First-principles data

## substitutional Bi on the Ta site in amorphous Ni50Ta50, mean over sites
r2SCAN results
remark: not checked against measurements; a learned potential made the glass; only 2 sites gave a value; sites were chosen for an easy hop of the host's atom
binding energy to a neighboring Ta vacancy (positive = attractive): 1.01 eV

## substitutional Ge on the Ta site in amorphous Ta75Si25, mean over sites
r2SCAN results
remark: not checked against measurements; a learned potential made the glass; only 2 sites gave a value; sites were chosen for an easy hop of the host's atom
binding energy to a neighboring Ta vacancy (positive = attractive): -0.13 eV
energy barrier for hopping into an adjacent Ta vacancy: 0.59 eV
relative activation energy for vacancy hopping vs Ta (barrier difference less binding): 0.27 eV

## substitutional Nb on the Ta site in amorphous Ir45Ta55, mean over sites
r2SCAN results
remark: not checked against measurements; a learned potential made the glass; only 2 sites gave a value; sites were chosen for an easy hop of the host's atom
binding energy to a neighboring Ta vacancy (positive = attractive): 0.09 eV
energy barrier for hopping into an adjacent Ta vacancy: 0.46 eV

## substitutional Re on the Ta site in amorphous Ta4N, mean over sites
RPBE on r2SCAN geometries results
remark: not checked against measurements; a learned potential made the glass; some hops differ from the host atom's; sites were chosen for an easy hop of the host's atom
binding energy to a neighboring Ta vacancy (positive = attractive): -0.25 eV
relative activation energy for vacancy hopping vs Ta (barrier difference less binding): 1.05 eV

## substitutional Ge on the Ta site in amorphous TaB2, mean over sites
RPBE on r2SCAN geometries results
remark: not checked against measurements; a learned potential made the glass; only 2 sites gave a value; sites were chosen for an easy hop of the host's atom
binding energy to a neighboring Ta vacancy (positive = attractive): 0.39 eV

## In on Ta's site in amorphous TaB2, mean over sites
RPBE on r2SCAN geometries results
remark: not checked against measurements; a learned potential made the glass; sites were chosen for an easy hop of the host's atom
binding energy to a neighboring Ta vacancy (positive = attractive): 0.48 eV

## substitutional P on the Ta site in amorphous Ta75Si25, mean over sites
PBEsol on r2SCAN geometries results
remark: not checked against measurements; a learned potential made the glass; only 2 sites gave a value; sites were chosen for an easy hop of the host's atom
binding energy to a neighboring Ta vacancy (positive = attractive): -0.16 eV
energy barrier for hopping into an adjacent Ta vacancy: 0.86 eV
relative activation energy for vacancy hopping vs Ta (barrier difference less binding): 0.63 eV

## substitutional Ge on the Ta site in amorphous Ta4N, mean over sites
PBEsol on r2SCAN geometries results
remark: not checked against measurements; a learned potential made the glass; some hops don't start from their lowest state; some hops differ from the host atom's; sites were chosen for an easy hop of the host's atom
binding energy to a neighboring Ta vacancy (positive = attractive): 0.03 eV